DFT results

Task: estimate the DFT-r2SCAN result for a Ga atom (bonded to 4 O; 3.58 Å from the defect) at interstitial H (charge +1; as a hydroxyl; nearest metals In at 2.5 Å, In at 2.6 Å, In at 2.7 Å, Zn at 2.9 Å and Ga at 3.2 Å) in InGaZnO4 in a low-density amorphous state at 4.75 g/cm³ (remark: such values missed their lab check; a learned potential made the glass).
Answer: quadrupole interaction constant C_Q of the ⁷¹Ga nucleus -9.3 MHz and quadrupole asymmetry parameter η 0.51